Simulation summary

compound & space group & case & theory & remark & result \\
\hline
third transition state for Si–N bond breaking in silicon nitride wet etching by aqueous H$_{2}$PO$_{4}$⁻ (cluster model Si(OH)$_{2}$F-NHSiH$_{3}$) & - & 3 further explicit waters, etchant at 1 mol/L, associative path; at this point: Si-N breaks & B3LYP-D4/C-PCM & - & r(Si–N_leaving) 2.789 Å; unsigned wavenumber of the imaginary mode 54 cm⁻¹ \\
IGZO & P2/m & V$_{\mathrm{In}}$–N$_{\mathrm{O}}$ pair, Ga and Zn ordered in rows, charge +1, spin 1/2, on the In site with 6 O at a mean 2.19 Å and the O site with 1 Ga and 3 In at a mean 2.15 Å, about C1 symmetry, nucleus: O with 1 N at 1.37 Å and 2 In at 2.21 to 2.26 Å, 1.37 Å from the atom with the most spin & HSE06 & - & PAW-sphere p spin population of the atom 0.100 electrons \\
low quartz (silica) & - & C$_{\mathrm{O}}$–As$_{\mathrm{Si}}$ pair, net magnetization 0 μB (q = -1), 1 μB (q = -2), metastable geometry for q = -1 & HISS & it has rearranged away from the named sites; one charge is never the lowest (negative U); the pair isn't bound at some charges; such values missed their lab check & E$_{abs}$ for electron photoemission to the conduction band from q = -2 (vertical) 3.55 eV; vertical emission energy for recombination of a valence band hole with the defect in charge state -2 5.42 eV \\
amorphous In2O3 & - & O atom (bonded to 3 In; 2.61 Å from the defect) at interstitial H (charge +1; as a hydroxyl; nearest metals In at 2.6 Å, In at 2.6 Å, In at 2.6 Å, In at 2.7 Å and In at 2.8 Å) & r2SCAN & such values missed their lab check; a learned potential made the glass & ¹⁷O QCC (C_Q) 3.82 MHz; quadrupolar asymmetry parameter η$_{Q}$ 0.15 \\
SnSSe (S-Sn-Se from the bottom) on SnS$_{2}$ bilayer in AbC AbC stacking & - & stacking written from the bottom layer up, anion sites capitalized, lattice mismatch fully accommodated by strain & LDA & not checked against measurements & spacing of the atomic planes bounding the van der Waals gap 2.689 Å; dipole potential step (upper vacuum relative to lower vacuum) 297.3 mV; frequency of the shearing vibration between rigid layers 24.4 cm⁻¹; interlayer breathing mode of rigid layers 31.9 cm⁻¹ \\
Cu on the Si site at the (114)[1$\bar{1}$0] symmetric tilt grain boundary in C11b MoSi$_{2}$ & - & solute on the Si site 2.6 Å away from the interface plane, boundary area of 0.81 nm² per solute atom & r2SCAN & not checked against measurements & impurity segregation energy with respect to a substitutional lattice site in bulk MoSi$_{2}$ (negative if bound) -0.44 eV \\
pristine Ir(111) & - & ordered monolayer of the phosphonic acid C6H6F9O3P (R-PO(OH)2 → RPO3H* + ½ H2, R = 1H,1H,2H,2H-perfluorohexyl), 2.62 molecules per square nanometre, with 1 in the computational cell & rev-vdW-DF2 & this kind of calculation missed its lab check; such changes were mostly too negative & ΔWF upon coating 0.06 eV \\
interstitially incorporated H close to where the SiO$_{2}$ film meets the 4H-SiC(11$\bar{2}$0) substrate & - & 4.3 Å into the amorphous SiO2 from interface 1, bonded to 1 O at charge +1, bonded to 1 Si at charge -1, Fermi level at the VBM of 4H-SiC, against H2 molecules & HISS & one site in one model; its rebonding leaves an atom further out short of a bond; the H stays a proton, with its electrons on the stack's own atoms; not checked against measurements & defect formation energy in charge state 0 1.73 eV \\
silicon & Fd$\bar{3}$m & F interstitial at the perfect 60° dislocation, Burgers vector 1/2⟨110⟩, line along ⟨110⟩, glide plane (111), core structure: glide set, with a 5/7 ring and its core atoms paired along the line, one defect per 15.4 Å of line & HSE06 on r2SCAN geometries & the same calculation in r2SCAN missed its lab check & binding energy to the dislocation (positive = attractive) at a Fermi level 0.23 eV above the VBM 1.17 eV; binding energy to the dislocation (positive = attractive) at a Fermi level 0.73 eV above the VBM 1.17 eV \\
hafnium oxide & Pca2$_{1}$ & Zr$_{\mathrm{Hf}}$–Ti$_{\mathrm{Hf}}$ pair, charge -1, spin 1/2, about C1 symmetry, nucleus: Zr with 7 O at 2.04 to 2.30 Å, part of the defect, 3.73 Å from the atom with the most spin & HSE06 & not checked against measurements; the electron may be partly the host's own & quadrupolar coupling constant of ⁹¹Zr -22.3 MHz; electric field gradient asymmetry parameter 0.88 \\
Zn at the Σ13 (431)[-111] symmetric tilt grain boundary in fcc Cu & - & substituting for Cu, 3.07 solute atoms per nm² & r2SCAN + Landauer transport & this method missed its lab check on pure metals' clean boundaries; may not be converged & change in specific resistance relative to the clean grain boundary -0.012 fΩ m²; AR 0.129 fΩ m²; mean electron reflection probability 13.0 %; Landauer conductance per unit area 1.006 ×10¹⁵ S/m² \\
bilayer of MoSiGeN4 (N-Si-N-Mo-N-Ge-N from the bottom) in AbBcBbA AbBcBbA stacking & - & anion positions in capital letters, lowest atomic plane first & HSE06-D3(BJ) on r2SCAN+rVV10 geometries & not checked against measurements; sensitive to the layer spacing, which this method didn't relax & stacking energy relative to AbBcBbA BcCaCcB 91.43 meV per unit cell \\